Calculations on hexagonal Na3LiC2O6 in P-6m2 with DFT (PBEsol) (remark: doubtful: the cell and its end members may not have kept one structure) yield a ΔH_mix relative to Na2CO3 (P63/mmc) and Li2CO3 (P63/mmc) of 38.19 meV atom⁻¹.
Calculations on a sheet of ZrTeS4 with DFT (r2SCAN) yield a VBM depth below vacuum of 6.23 eV.